Relaxed structures from a DFT study of SiCH3 adsorbed on Ni-terminated δ-Ni2Si(100) (axes b < a < c) precovered with 13.4 Si per nm²

They can include metastable forms and reference structures, such as a clean host or a free molecule. Learned potentials proposed many of the starting structures, and made any amorphous part.

A slab (CH3Ni48Si39), relaxed in rev-vdW-DF2 with the first 32 atoms held:
91
Lattice="10.2355 0 0 -0.551 10.2207 0 0 0 25" pbc="T T F"
Ni 0.311 1.679 6
Ni 7.85 4.234 6
Ni 5.154 6.789 6
Ni 2.457 9.344 6
Ni 4.737 0.949 6.646
Ni 2.041 3.504 6.646
Ni 9.58 6.059 6.646
Ni 6.883 8.614 6.646
Si 9.008 0.055 6.872
Si 6.311 2.61 6.872
Si 3.615 5.165 6.872
Si 0.918 7.72 6.872
Si 2.542 1.332 7.232
Si -0.155 3.887 7.232
Si 7.384 6.443 7.232
Si 4.687 8.998 7.232
Ni 8.507 2.226 7.459
Ni 5.81 4.782 7.459
Ni 3.114 7.337 7.459
Ni 0.417 9.892 7.459
Ni 6.777 0.401 8.104
Ni 4.081 2.956 8.104
Ni 1.384 5.511 8.104
Ni 8.923 8.067 8.104
Ni 0.762 2.154 8.508
Ni 8.3 4.709 8.508
Ni 5.604 7.264 8.508
Ni 2.907 9.819 8.508
Ni 9.268 0.329 9.154
Ni 6.571 2.884 9.154
Ni 3.874 5.439 9.154
Ni 1.178 7.994 9.154
Si 4.996 1.229 9.307
Si 2.307 3.777 9.308
Si 9.847 6.337 9.306
Si 7.146 8.896 9.306
Si 8.764 2.498 9.733
Si 6.079 5.066 9.685
Si 3.371 7.608 9.733
Si 0.683 10.172 9.683
Ni 2.807 1.612 9.936
Ni 0.106 4.158 9.906
Ni 7.655 6.728 9.898
Ni 4.943 9.273 9.906
Ni 7.239 0.893 10.619
Ni 1.85 5.999 10.619
Ni 4.582 3.485 10.67
Ni 9.417 8.588 10.657
Ni 0.276 1.578 11.071
Ni 7.729 4.169 11.113
Ni 5.095 6.664 11.112
Ni 2.358 9.303 11.071
Ni 4.693 0.933 11.58
Ni 2.028 3.459 11.58
Ni 9.543 6.007 11.566
Ni 6.833 8.575 11.565
Si 6.249 2.538 12.027
Si 3.546 5.098 12.027
Si 0.838 7.659 12.021
Si 8.401 10.191 12.02
Si -0.177 3.833 12.144
Si 7.294 6.348 12.099
Si 4.634 8.972 12.144
Si 2.456 1.242 12.176
Ni 8.531 2.2 12.502
Ni 3.086 7.359 12.504
Ni 0.371 9.844 12.728
Ni 5.775 4.744 12.777
Ni 6.727 0.327 13.083
Ni 1.312 5.457 13.084
Ni 8.736 7.87 13.065
Ni 3.946 2.813 13.214
Si 7.725 4.036 13.892
Si 4.963 6.653 13.893
Si 4.52 0.722 14.061
Si 0.096 1.485 14.097
Si 1.827 3.274 14.061
Si 9.455 5.809 14.12
Si 6.64 8.477 14.119
Si 2.276 9.118 14.097
Si 7.983 1.78 14.745
Si 2.696 6.788 14.746
Si 5.104 4.035 14.873
Si 0.179 9.64 15.151
Si 8.775 7.909 15.316
Si 6.389 0.158 15.494
Si 1.161 5.111 15.494
H 7.433 6.51 16.891
C 8.193 7.297 17.008
H 9.046 6.886 17.567
H 7.753 8.133 17.572

A slab (CH3Ni48Si39), relaxed in rev-vdW-DF2 with the first 32 atoms held:
91
Lattice="10.2355 0 0 -0.551 10.2207 0 0 0 25" pbc="T T F"
Ni 0.311 1.679 6
Ni 7.85 4.234 6
Ni 5.154 6.789 6
Ni 2.457 9.344 6
Ni 4.737 0.949 6.646
Ni 2.041 3.504 6.646
Ni 9.58 6.059 6.646
Ni 6.883 8.614 6.646
Si 9.008 0.055 6.872
Si 6.311 2.61 6.872
Si 3.615 5.165 6.872
Si 0.918 7.72 6.872
Si 2.542 1.332 7.232
Si -0.155 3.887 7.232
Si 7.384 6.443 7.232
Si 4.687 8.998 7.232
Ni 8.507 2.226 7.459
Ni 5.81 4.782 7.459
Ni 3.114 7.337 7.459
Ni 0.417 9.892 7.459
Ni 6.777 0.401 8.104
Ni 4.081 2.956 8.104
Ni 1.384 5.511 8.104
Ni 8.923 8.067 8.104
Ni 0.762 2.154 8.508
Ni 8.3 4.709 8.508
Ni 5.604 7.264 8.508
Ni 2.907 9.819 8.508
Ni 9.268 0.329 9.154
Ni 6.571 2.884 9.154
Ni 3.874 5.439 9.154
Ni 1.178 7.994 9.154
Si 4.998 1.222 9.305
Si 2.3 3.784 9.31
Si 9.845 6.337 9.31
Si 7.138 8.886 9.274
Si 8.778 2.502 9.72
Si 6.064 5.065 9.707
Si 3.366 7.613 9.716
Si 0.69 10.17 9.688
Ni 2.808 1.611 9.908
Ni 0.109 4.168 9.922
Ni 7.648 6.725 9.914
Ni 4.934 9.267 9.933
Ni 7.261 0.869 10.589
Ni 1.882 6.004 10.648
Ni 4.516 3.493 10.652
Ni 9.428 8.596 10.658
Ni 7.796 4.21 11.041
Ni 0.267 1.57 11.1
Ni 5.073 6.715 11.095
Ni 2.368 9.275 11.117
Ni 6.886 8.602 11.534
Ni 4.677 0.96 11.589
Ni 2.018 3.46 11.581
Ni 9.544 6.029 11.583
Si 6.27 2.556 11.851
Si 0.871 7.658 11.995
Si 8.414 10.214 12.022
Si 2.453 1.251 12.13
Si 3.532 5.082 12.105
Si 7.344 6.405 12.142
Si -0.183 3.84 12.17
Si 4.651 8.998 12.182
Ni 8.473 2.248 12.488
Ni 5.801 4.731 12.57
Ni 3.14 7.335 12.62
Ni 0.409 9.863 12.772
Ni 6.726 0.382 13.04
Ni 1.325 5.452 13.091
Ni 8.897 7.928 13.193
Ni 3.849 2.777 13.264
Si 5.232 6.786 13.635
Si 0.082 1.512 13.927
Si 7.57 3.982 13.984
Si 9.272 5.77 14.03
Si 6.856 8.551 14.019
Si 2.325 9.125 13.95
Si 4.591 0.718 14.069
Si 1.747 3.339 14.103
Si 8.042 1.707 14.73
Si 5.138 3.963 14.695
Si 2.349 6.804 14.837
Si -0.276 9.181 14.882
Si 6.493 0.064 15.466
Si 0.8 5.162 15.505
Si 4.392 5.971 15.681
C 5.131 6.591 17.299
H 5.074 7.689 17.342
H 6.184 6.286 17.382
H 4.575 6.176 18.153

A slab (CH3Ni48Si39), relaxed in rev-vdW-DF2 with the first 32 atoms held:
91
Lattice="10.2355 0 0 -0.551 10.2207 0 0 0 25" pbc="T T F"
Ni 0.311 1.679 6
Ni 7.85 4.234 6
Ni 5.154 6.789 6
Ni 2.457 9.344 6
Ni 4.737 0.949 6.646
Ni 2.041 3.504 6.646
Ni 9.58 6.059 6.646
Ni 6.883 8.614 6.646
Si 9.008 0.055 6.872
Si 6.311 2.61 6.872
Si 3.615 5.165 6.872
Si 0.918 7.72 6.872
Si 2.542 1.332 7.232
Si -0.155 3.887 7.232
Si 7.384 6.443 7.232
Si 4.687 8.998 7.232
Ni 8.507 2.226 7.459
Ni 5.81 4.782 7.459
Ni 3.114 7.337 7.459
Ni 0.417 9.892 7.459
Ni 6.777 0.401 8.104
Ni 4.081 2.956 8.104
Ni 1.384 5.511 8.104
Ni 8.923 8.067 8.104
Ni 0.762 2.154 8.508
Ni 8.3 4.709 8.508
Ni 5.604 7.264 8.508
Ni 2.907 9.819 8.508
Ni 9.268 0.329 9.154
Ni 6.571 2.884 9.154
Ni 3.874 5.439 9.154
Ni 1.178 7.994 9.154
Si 5.003 1.225 9.306
Si 2.299 3.784 9.294
Si 9.842 6.334 9.315
Si 7.148 8.886 9.305
Si 8.762 2.5 9.748
Si 6.074 5.069 9.671
Si 3.378 7.605 9.728
Si 0.687 10.167 9.675
Ni 2.811 1.616 9.906
Ni 0.102 4.158 9.931
Ni 7.65 6.718 9.93
Ni 4.946 9.264 9.914
Ni 7.235 0.867 10.596
Ni 1.86 6.012 10.629
Ni 4.567 3.514 10.662
Ni 9.418 8.587 10.664
Ni 0.291 1.548 11.085
Ni 7.718 4.22 11.091
Ni 5.114 6.669 11.102
Ni 2.35 9.275 11.114
Ni 4.688 0.925 11.571
Ni 2.013 3.493 11.561
Ni 9.544 6.008 11.581
Ni 6.895 8.546 11.58
Si 6.226 2.553 11.963
Si 0.831 7.659 12.01
Si 8.402 10.194 12.02
Si 2.454 1.281 12.114
Si 3.569 5.096 12.072
Si -0.191 3.84 12.195
Si 7.317 6.356 12.169
Si 4.7 8.954 12.153
Ni 8.474 2.225 12.389
Ni 3.142 7.332 12.554
Ni 5.808 4.745 12.84
Ni 0.351 9.883 12.805
Ni 6.752 0.343 13.047
Ni 1.327 5.492 13.1
Ni 3.933 2.831 13.176
Ni 8.817 7.865 13.23
Si 2.473 9.376 13.598
Si 0.062 1.549 13.845
Si 7.735 3.972 13.918
Si 4.949 6.676 13.881
Si 1.812 3.248 13.985
Si 4.683 0.841 14.076
Si 9.442 5.784 14.106
Si 6.702 8.451 14.067
Si 2.032 7.207 14.627
Si 8.063 1.718 14.7
Si 4.899 4.057 14.881
Si 0.046 8.731 14.874
Si 6.52 0.084 15.488
Si 1.228 4.935 15.516
Si 3.525 5.849 15.871
C 4.004 6.345 17.626
H 4.923 6.949 17.608
H 3.202 6.944 18.079
H 4.181 5.453 18.244

A slab (CH3Ni48Si39), relaxed in rev-vdW-DF2 with the first 32 atoms held:
91
Lattice="10.2355 0 0 -0.551 10.2207 0 0 0 25" pbc="T T F"
Ni 0.311 1.679 6
Ni 7.85 4.234 6
Ni 5.154 6.789 6
Ni 2.457 9.344 6
Ni 4.737 0.949 6.646
Ni 2.041 3.504 6.646
Ni 9.58 6.059 6.646
Ni 6.883 8.614 6.646
Si 9.008 0.055 6.872
Si 6.311 2.61 6.872
Si 3.615 5.165 6.872
Si 0.918 7.72 6.872
Si 2.542 1.332 7.232
Si -0.155 3.887 7.232
Si 7.384 6.443 7.232
Si 4.687 8.998 7.232
Ni 8.507 2.226 7.459
Ni 5.81 4.782 7.459
Ni 3.114 7.337 7.459
Ni 0.417 9.892 7.459
Ni 6.777 0.401 8.104
Ni 4.081 2.956 8.104
Ni 1.384 5.511 8.104
Ni 8.923 8.067 8.104
Ni 0.762 2.154 8.508
Ni 8.3 4.709 8.508
Ni 5.604 7.264 8.508
Ni 2.907 9.819 8.508
Ni 9.268 0.329 9.154
Ni 6.571 2.884 9.154
Ni 3.874 5.439 9.154
Ni 1.178 7.994 9.154
Si 4.995 1.228 9.305
Si 2.301 3.781 9.316
Si 9.845 6.332 9.294
Si 7.145 8.895 9.306
Si 8.766 2.496 9.748
Si 6.071 5.066 9.675
Si 3.368 7.616 9.728
Si 0.689 10.171 9.671
Ni 2.803 1.612 9.93
Ni 0.101 4.159 9.931
Ni 7.652 6.727 9.907
Ni 4.939 9.27 9.914
Ni 7.218 0.883 10.596
Ni 1.859 6.013 10.629
Ni 4.573 3.478 10.664
Ni 9.452 8.582 10.662
Ni 0.304 1.546 11.09
Ni 7.722 4.206 11.085
Ni 5.09 6.679 11.114
Ni 2.34 9.299 11.102
Ni 4.67 0.958 11.58
Ni 1.992 3.466 11.582
Ni 9.57 6.032 11.561
Ni 6.862 8.564 11.571
Si 6.234 2.551 12.02
Si 3.558 5.075 12.011
Si 8.405 10.187 11.962
Si 7.338 6.352 12.114
Si 0.852 7.671 12.07
Si 2.46 1.261 12.169
Si -0.2 3.849 12.196
Si 4.643 9.009 12.153
Ni 8.509 2.193 12.389
Ni 3.108 7.365 12.554
Ni 5.806 4.716 12.806
Ni 0.381 9.887 12.838
Ni 6.721 0.374 13.048
Ni 1.368 5.453 13.1
Ni 3.886 2.84 13.229
Ni 8.806 7.913 13.176
Si 5.184 6.806 13.599
Si 7.736 3.979 13.846
Si 0.057 1.548 13.918
Si 2.354 9.134 13.881
Si 9.338 5.818 13.986
Si 4.584 0.759 14.067
Si 1.774 3.351 14.105
Si 6.779 8.554 14.076
Si 3.042 6.251 14.627
Si 8.024 1.756 14.7
Si 4.67 4.348 14.873
Si -0.259 8.945 14.88
Si 6.476 0.127 15.488
Si 0.819 5.325 15.517
Si 1.605 7.67 15.869
C 2.076 8.175 17.624
H 2.626 9.128 17.608
H 2.723 7.408 18.073
H 1.177 8.298 18.245

A slab (CH3Ni48Si39), relaxed in rev-vdW-DF2 with the first 32 atoms held:
91
Lattice="10.2355 0 0 -0.551 10.2207 0 0 0 25" pbc="T T F"
Ni 0.311 1.679 6
Ni 7.85 4.234 6
Ni 5.154 6.789 6
Ni 2.457 9.344 6
Ni 4.737 0.949 6.646
Ni 2.041 3.504 6.646
Ni 9.58 6.059 6.646
Ni 6.883 8.614 6.646
Si 9.008 0.055 6.872
Si 6.311 2.61 6.872
Si 3.615 5.165 6.872
Si 0.918 7.72 6.872
Si 2.542 1.332 7.232
Si -0.155 3.887 7.232
Si 7.384 6.443 7.232
Si 4.687 8.998 7.232
Ni 8.507 2.226 7.459
Ni 5.81 4.782 7.459
Ni 3.114 7.337 7.459
Ni 0.417 9.892 7.459
Ni 6.777 0.401 8.104
Ni 4.081 2.956 8.104
Ni 1.384 5.511 8.104
Ni 8.923 8.067 8.104
Ni 0.762 2.154 8.508
Ni 8.3 4.709 8.508
Ni 5.604 7.264 8.508
Ni 2.907 9.819 8.508
Ni 9.268 0.329 9.154
Ni 6.571 2.884 9.154
Ni 3.874 5.439 9.154
Ni 1.178 7.994 9.154
Si 5 1.23 9.304
Si 2.299 3.793 9.318
Si 7.135 8.885 9.264
Si 9.849 6.333 9.351
Si 8.776 2.502 9.715
Si 6.061 5.065 9.706
Si 3.379 7.597 9.697
Si 0.695 10.169 9.694
Ni 2.807 1.616 9.906
Ni 7.648 6.715 9.912
Ni 4.918 9.269 9.913
Ni 0.107 4.166 9.951
Ni 7.233 0.881 10.593
Ni 9.417 8.581 10.624
Ni 4.526 3.502 10.657
Ni 1.921 5.992 10.672
Ni 7.807 4.212 11.01
Ni 0.239 1.56 11.114
Ni 5.001 6.621 11.171
Ni 2.377 9.199 11.168
Ni 6.784 8.54 11.486
Ni 4.659 0.888 11.576
Ni 2.004 3.452 11.585
Ni 9.496 6.021 11.65
Si 8.907 0.009 11.947
Si 6.218 2.508 11.884
Si 0.859 7.64 11.922
Si 2.452 1.242 12.115
Si 7.282 6.37 12.146
Si 10.007 3.819 12.202
Si 3.559 5.026 12.18
Si 4.596 8.873 12.158
Ni 8.393 2.274 12.519
Ni 5.928 4.619 12.682
Ni 0.367 9.877 12.773
Ni 3.114 7.238 12.866
Ni 6.691 0.231 13.028
Ni 8.664 8.165 13.035
Ni 1.269 5.379 13.092
Ni 3.937 2.799 13.212
Si 2.368 9.269 13.744
Si 0.045 1.553 13.808
Si 5.075 6.47 13.866
Si 1.838 3.219 14.022
Si 9.624 6.437 14.008
Si 6.624 8.351 14.029
Si 4.635 0.777 14.089
Si 7.355 3.631 14.432
Si 8.048 1.414 14.715
Si 1.702 7.021 14.75
Si 5.008 4.172 14.848
Si -0.128 8.816 14.89
Si 5.885 10.11 15.493
Si 1.135 4.836 15.551
Si 8.941 4.958 15.619
H 7.247 6.159 16.99
C 8.221 5.693 17.206
H 8.896 6.457 17.616
H 8.066 4.91 17.963
